With HSE06 + spin-orbit coupling, we obtain for holes in MgHgTe2 (space group I-42d) a thermopower at 600 K for a doping level of 1e+18 cm⁻³ of 583 μV/K, a thermopower at 600 K for a doping level of 1e+19 cm⁻³ of 386 μV/K, a thermopower at 600 K for a doping level of 1e+20 cm⁻³ of 199 μV/K and a thermopower at 600 K for a doping level of 1e+21 cm⁻³ of 70 μV/K.